compound, system, functional, quadrupole coupling eQVzz/h of ⁶⁹Ga [MHz], net spin on the atom (in its Voronoi cell) [electrons]
GaN, "Fe-for-Ga substitution (Fe_Ga), charge -1, spin 2, about Cs symmetry, nucleus: Ga with 4 N at 1.90 to 1.96 Å, 3.18 Å from the atom with the most spin, mean of 2 alike", DD-PBE0 on HSE06 geometries, -12.8, 0.007
β-Ga2O3, "N-for-O substitution neighboring a Ga vacancy (N_O–V_Ga), charge +3, spin 1/2, on the Ga site with 4 O at a mean 1.84 Å and the O site with 3 Ga at a mean 1.91 Å, about Cs symmetry, nucleus: Ga with 5 O at 1.89 to 2.05 Å, 3.52 Å from the atom with the most spin, mean of 2 alike", PBEsol on HSE06 geometries, 27.5, 0.007